{"compound": "fluorite-type CoSi2", "space_group": "Fm-3m", "method": "r2SCAN", "crystal density [g/cm³]": 5.09, "energy above the convex hull of competing phases [meV atom⁻¹]": -82, "cohesive energy (E_coh) [eV/atom]": 5.09, "density of states at the Fermi energy [per eV per atom]": 0.32, "measured": "density 4.92 g/cm³ (CaF2 type), cohesive energy 341.1 kcal/mol (latent heat of sublimation)"}
{"compound": "magnesium platinum tin germanide Mg₃Pt₃SnGe₂", "space_group": "I4̄m2, #119", "method": "r2SCAN", "crystal density [g/cm³]": 8.89, "energy above the convex hull of competing phases [meV atom⁻¹]": 27, "cohesive energy (E_coh) [eV/atom]": 4.34, "density of states at the Fermi energy [per eV per atom]": 0.43}
{"compound": "Na₂PdP₂O₇", "space_group": "P1̄, #2", "system": "non-spin-polarized", "method": "r2SCAN+rVV10", "crystal density [g/cm³]": 3.31, "cohesive energy (E_coh) [eV/atom]": 4.90}
{"compound": "BeCN₂", "space_group": "Fmm2, #42", "method": "r2SCAN", "crystal density [g/cm³]": 1.72, "energy above the convex hull of competing phases [meV atom⁻¹]": 121, "cohesive energy (E_coh) [eV/atom]": 5.72}